Task: estimate the HISS result for ordered BiSbS₀.₅Te₂.₅ (R3m).
Answer: calculated lowest direct band-gap energy E_dir 0.786 eV

Task: estimate the LDA result for In₅GaAsPSb₄ (Cm) (-0.5% uniaxial strain along [100]).
Answer: V/N 30.0 Å3/atom

Task: estimate the PBEsol+U result for Rb₂CrF₅ (P4/mmm).
Answer: magnetic moment per atom 0.00 μ_B/atom

Task: estimate the PET-MAD-S 1.6 (machine-learned potential) result for ordered In₀.₂₅Ga₀.₂₅Al₀.₅Sb (I4̄).
Answer: lowest zone-centre optic mode frequency (negative when imaginary) 50.62 cm⁻¹, lattice thermal conductivity at 300 K, averaged over x, y and z 16.87 W m⁻¹ K⁻¹, lattice thermal conductivity perpendicular to the c axis at 300 K 17.53 W m⁻¹ K⁻¹, lattice thermal conductivity in the c direction at 300 K 15.54 W m⁻¹ K⁻¹ and directionally averaged lattice thermal conductivity at 300 K without isotope scattering 17.00 W m⁻¹ K⁻¹

Task: estimate the r²SCAN result for HfTiSi (P4/nmm).
Answer: phonon-limited in-plane resistivity ρ_ab at 300 K 27.48 uOhm cm, phonon-limited resistivity along the c axis at 300 K 65.28 uOhm cm, electron-phonon coupling constant λ 0.443 and mean free path of electrons at 300 K 3.726 nm

Task: estimate the r²SCAN result for Nb2AsP (Imm2) (remark: doubtful).
Answer: ρ(300 K) 26.6 uOhm cm

Task: estimate the HSE06 result for ordered In₀.₂₅Al₀.₇₅P₀.₅Sb₀.₂₅As₀.₂₅ (Cm).
Answer: D_calc 3.874 g/cm^3, mean nearest-neighbour distance 2.465 angstrom, unit-cell parameter a 8.171 angstrom, unit-cell edge length b 8.216 angstrom, c-axis lattice parameter 5.802 angstrom and angle β between the conventional lattice vectors a and c 90.23 °

Q: What does PBEsol give for ordered Ta₀.₅Nb₀.₅C (R3m)?
A: The bulk modulus B is 321 GPa.

Q: What does r²SCAN give for Zr₃Co₄Ge₄ (Immm) (-2.4% biaxial strain in the (001) plane) (remark: without LO-TO splitting)?
A: The maximum zone-center phonon frequency (no LO-TO splitting) is 325 cm⁻¹.

Q: What does r2SCAN+D3(BJ) give for α-BeCl2 (Ibam)?
A: The lowest zone-centre optic mode frequency (negative when imaginary) is 78.67 cm⁻¹.

Q: What does WC give for Hf₄AsGeN₂ (P6̄m2) (on the lattice of Hf4AuGeN2)?
A: The density of electronic states g(E) within roughly 0.2 eV on either side of the Fermi level is 0.364 states/eV per atom.

Q: What does OFR2 give for BeIn2SiN4 (I-42m)?
A: The directional harmonic mean hole mass ⟨1/m_h*⟩⁻¹ is 0.382 m_e.

Task: estimate the r²SCAN result for Cd2BN2Cl (C2/c).
Answer: lowest zone-centre optic mode frequency (negative when imaginary) 38.97 cm⁻¹, relative permittivity ε_r (electronic contribution, averaged over directions) 4.037 and mean long-wavelength refractive index 2.009

Q: What does LDA give for InGeSb (P2₁3)?
A: The density of electronic states g(E) within roughly 0.4 eV on either side of the Fermi level is 0.588 states/eV per atom.

Q: What does MACE-MPA-0 (machine-learned potential) give for LuWO₄ (P2/c) (+1.6% biaxial strain in the (010) plane)?
A: The energy difference ΔE with respect to the unstrained lattice is 4.932 meV/atom and the mean biaxial stress (tension positive) is 4.106 GPa.

Q: What does r2SCAN+D3(BJ)-ATM give for FrTl2NbS4 (I-42m) (remark: doubtful: it includes the strain energy of another functional's geometry)?
A: The E_f is -1.04 eV/atom.